DFT results

At the PET-OMat-S (machine-learned potential) level, Ru2Ni3Ag (space group P4/mmm) (with the lattice vectors of Fe2Ni3Ag) (remark: without LO-TO splitting) shows a highest-frequency Γ mode without LO–TO splitting of 281 cm⁻¹. According to SOGGA, Cs2RbPF6 (space group Fm-3m) (with the lattice vectors of Cs2RbAsF6) (remark: without LO-TO splitting) has a highest-frequency Γ mode without LO–TO splitting of 456 cm⁻¹.